Calculated properties

According to phonons alone in r2SCAN, at 300 K, tetragonal Pt<sub>2</sub>Be (space group #139) has an electron mean free path λ at 300 K (r2SCAN) of 17.1 nm.

According to phonons alone in r2SCAN, at 300 K, cubic Li<sub>2</sub>MgPt (space group #216) has an electron mean free path λ at 300 K (r2SCAN) of 12.2 nm.

According to phonons alone in r2SCAN, at 300 K, orthorhombic RbPd<sub>2</sub>As<sub>2</sub> (space group #63) has an electron mean free path λ at 300 K (r2SCAN) of 5.8 nm.

At the phonons alone in r2SCAN, at 300 K level, L12 YAl<sub>3</sub> (space group #221) shows an electron mean free path λ at 300 K (r2SCAN) of 18.3 nm.

According to phonons alone in r2SCAN, at 300 K, BaPtC3 (space group R-3m) has an electron mean free path λ at 300 K (r2SCAN) of 37.1 nm.

According to phonons alone in r2SCAN, at 300 K, cubic Li<sub>2</sub>LaSn (space group #225) has an electron mean free path λ at 300 K (r2SCAN) of 6.1 nm.

According to phonons alone in r2SCAN, at 300 K, Zr2CO (space group R-3m) has an electron mean free path λ at 300 K (r2SCAN) of 7.6 nm.

According to phonons alone in r2SCAN, at 300 K, cubic Nb<sub>6</sub>AlTe (space group #200) has an electron mean free path λ at 300 K (r2SCAN) of 1.1 nm.

According to phonons alone in r2SCAN, at 300 K, tetragonal Li<sub>2</sub>Al<sub>3</sub>Sn (space group #123) has an electron mean free path λ at 300 K (r2SCAN) of 10.6 nm.

At the phonons alone in r2SCAN, at 300 K level, CrB-type NiB shows an electron mean free path λ at 300 K (r2SCAN) of 12.2 nm.

According to phonons alone in r2SCAN, at 300 K, tetragonal K<sub>2</sub>AuH<sub>2</sub> (space group #139) has an electron mean free path λ at 300 K (r2SCAN) of 6.4 nm.